Sn2Pt3S2Se8 in P3m1, Te substituting for S (next to 3 Pt), 1 in 6 | HSE06+D3(BJ) | substitution energy E_sub: 0.06 eV
C15 TiCr2, substitutional vanadium on the Ti site, 1 in 8 | HSE06 | substitution energy E_sub: 0.25 eV
HfTi5N4O6 in Cm, substitutional Ge on the Ti site (site 2 of 5), 1 in 15 | optPBE-vdW (remark: doubtful: it includes the strain energy of another functional's geometry) | substitution energy E_sub: 4.86 eV
2H-BaNiO3, substitutional As on the Ni site, 1 in 6 | r2SCAN+rVV10 (remark: doubtful: it includes the strain energy of another functional's geometry) | substitution energy E_sub: -1.10 eV
Sc2MnTeO8 in Cmmm, Nb substituting for Te, 1 in 4 | r2SCAN | substitution energy E_sub: -4.59 eV
Mo3Te4 in R-3, substitutional Cu on the Mo site, 1 in 12 | PET-OMAD-S+D3(BJ) (machine-learned potential) | substitution energy E_sub: 1.18 eV
Ba4Ru3O10 in Cmce, substitutional Fe on the Ru site (site 1 of 2), 1 in 6 | r2SCAN+rVV10 (remark: doubtful: it includes the strain energy of another functional's geometry) | substitution energy E_sub: -1.02 eV
B1 PbSe, substitutional Zn on the Pb site, 1 in 16 | PBEsol | substitution energy E_sub: 0.61 eV
CuAu-ordered CuInS2, substitutional Co on the In site, 1 in 8 | HSE06 (remark: doubtful: it includes the strain energy of another functional's geometry) | substitution energy E_sub: 0.57 eV
RbScTl2I6 in R3, Pb substituting for Tl (site 1 of 2), 1 in 6 | r2SCAN | substitution energy E_sub: 1.30 eV
ScAlN2 in P4mm, substitutional Zr on the Sc site (site 1 of 3), 1 in 12 | HSE06 (remark: doubtful: it includes the strain energy of another functional's geometry) | substitution energy E_sub: 0.91 eV
Sc3InN4 in Pmmn, substitutional Mn on the Sc site (site 2 of 3), 1 in 12 | LDA (remark: doubtful: it includes the strain energy of another functional's geometry) | substitution energy E_sub: 4.33 eV
Hf6FeTe2 in P31m, substitutional Cl on the Te site, 1 in 6 | LDA (remark: doubtful: it includes the strain energy of another functional's geometry) | substitution energy E_sub: 0.69 eV
NbRh2Pd in P4/mmm, substitutional Zn on the Pd site, 1 in 8 | r2SCAN | substitution energy E_sub: -0.25 eV
A15 Nb3Rh, substitutional Pb on the Rh site, 1 in 8 | r2SCAN+rVV10 | substitution energy E_sub: 1.84 eV
CuIn3As2Te2 in P-4m2, Hg substituting for Cu, 1 in 4 | SevenNet-l3i5 (machine-learned potential) | substitution energy E_sub: 0.19 eV